Cs2Zn2SnTe4 [C2/m] by PET-OMAD-S (machine-learned potential) (remark: without LO-TO splitting) → highest phonon wavenumber at q = 0 (without LO–TO splitting) 193 cm-1